{"formula": "bixbyite In2O3", "case": "selenium at the oxygen position, with 1 × 10²⁰ cm⁻³ of charge-neutral defects", "xc": "PBEsol (partly with r2SCAN force constants) + T-matrix and Boltzmann transport", "remark": "the same calculation in r2SCAN missed its lab check", "suppression of the phonon thermal conductivity at 300 K [%]": 21, "defect-induced thermal resistivity at 300 K [m K/kW]": 21}
{"formula": "a-InGaZnO4 cooled at a rate of 3 × 10¹² K/s", "case": "O atom (bonded to 1 In, 1 Ga and 1 Zn; 2.12 Å from the defect) at an O vacancy (charge +2; the missing O was bonded to 1 Ga and 2 Zn; nearest metals Ga at 2.0 Å, Zn at 2.1 Å, Zn at 2.7 Å, Ga at 3.1 Å and Ga at 3.1 Å)", "xc": "DFT-r2SCAN", "remark": "such values missed their lab check; a learned potential made the glass; the structure isn't a minimum in HSE06; includes a lasting rearrangement of the glass", "¹⁷O NMR quadrupolar coupling parameter C_Q [MHz]": 4.83, "quadrupole asymmetry parameter η": 0.31}
{"formula": "amorphous InGaZnO_x (In/Ga/Zn molar ratio 1/3/6)", "case": "H atom (neighbours Zn at 1.67 Å (which has 3 O), Zn at 1.74 Å (3 O); nearest O at 2.83 and 2.88 Å) at an O vacancy holding one H (charge +1; as H on metal; the missing O was bonded to 1 Ga and 3 Zn; nearest metals Zn at 1.8 Å, Zn at 1.9 Å, Zn at 2.3 Å, Ga at 2.8 Å and Zn at 3.3 Å)", "xc": "DFT-r2SCAN", "remark": "such values missed their lab check, which had only other elements; a learned potential made the glass", "quadrupolar coupling C_Q(²H) [MHz]": 0.048, "quadrupole asymmetry parameter η": 0.69}
{"formula": "intermetallic CuAl2", "sg": "I4/mcm, No. 140", "case": "sulfur in an interstitial position, p(S2) = 1 bar, compound formation neglected", "xc": "DFT-r2SCAN", "remark": "not checked against measurements", "log₁₀ c_eq (dissolved S atoms per host atom, T = 100 °C)": -3.0, "log₁₀ c_eq (dissolved S atoms per host atom, T = 400 °C)": -4.1, "log₁₀ c_eq (dissolved S atoms per host atom, T = 800 °C)": -4.5}
{"formula": "polar orthorhombic HfO2 containing Zr on 75% of the cation sites in a planar arrangement, adjacent cation planes normal to the b axis being filled in turn", "case": "Zr24Hf8O64 cell, zero applied stress, homogeneous P reversal with polar → spacer and spacer → polar layer transformation", "xc": "HSE06 on r2SCAN+rVV10 geometries", "remark": "another path to the same state is lower", "calculated bandgap energy (at the transition state) [eV]": 6.34}
{"formula": "Cu", "sg": "Fm-3m, No. 225", "case": "unsupported (100) film with a thickness of 1.07 nm, made, at 300 K, for charge transport in the [001] direction in a slab of 6 atomic planes", "xc": "RPBE on rescaled r2SCAN geometries", "remark": "not checked against measurements", "Sharvin conductance per width G_Sh/W at a Fermi-level offset of -0.2 eV [G₀/nm]": 13.5, "Sharvin conductance per width G_Sh/W at a Fermi-level offset of -0.1 eV [G₀/nm]": 13.5, "Sharvin conductance per width G_Sh/W at a Fermi-level offset of +0.1 eV [G₀/nm]": 14.2, "Sharvin conductance per width G_Sh/W at a Fermi-level offset of +0.2 eV [G₀/nm]": 14.5}
{"formula": "Ag", "sg": "Fm-3m, No. 225", "case": "carbon in an interstitial position", "xc": "LAK + defect scattering theory", "dρ_0/dc (c → 0) [μΩ cm per at.%]": 10.3}
{"formula": "RhAl", "sg": "Pm-3m", "case": "free-standing 1.05 nm thick (110) film, 5 atomic layers, with 8 Cl atoms/nm² adsorbed in an ordered layer on the top face, 300 K, current along [1-10]", "xc": "DFT-r2SCAN", "remark": "not checked against measurements; the adsorbed atoms are so close that they probably repel and overlap", "conductance per unit width in the ballistic limit [G₀/nm]": 4.71, "ballistic electrical conductance divided by cross-section area [×10¹⁵ S/m²]": 0.346, "(G_bal/A)/(G_bal/A)_bulk": 0.842, "conductivity normalised by its bulk value at the same constant τ": 0.565, "G_bal/G_bal,clean along the same crystal direction": 0.894}